Simulation summary

* Cu3Au-type Ni3Sn, (111) facet: r²SCAN (remark: on (111), nearest to Ni) energy of H2S's fragments side by side in r2SCAN -2.01 eV
* Mg2Rh2PtBi (space group P4/nmm), (001) surface: r²SCAN (remark: on (001), S next to Bi, H to Mg and Rh) energy of H2S's fragments side by side in r2SCAN -0.32 eV